DFT results

When ordered Sn0.5Ge0.5N (Ima2) is calculated with DFT-LDA (remark: doubtful: it includes the strain energy of another functional's geometry), the formation enthalpy is -0.18 eV atom⁻¹.

When ordered Ba0.25Sr0.75Te (Pm-3m) is calculated with DFT (PBEsol), the formation enthalpy is -1.73 eV atom⁻¹.

When ordered W0.75Mo0.25STe0.5Se0.5 (Pm) is calculated with MACE-MPA-0+D3(BJ) (machine-learned potential), the formation enthalpy is -0.64 eV atom⁻¹.

We ran DFT (PBEsol) on AlIn3Ga4As8 (R3m) and found that its formation enthalpy is -0.26 eV atom⁻¹.